Simulation summary

Task: estimate the HISS result for a (100) thin film of AuCuRb₂Te₂ (thickness: approx. 8 Å, indexing: ordered cell, substitution: Cs for outermost Rb).
Answer: spectral absorptance of the suspended film at a wavelength of 193 nm 13.85 %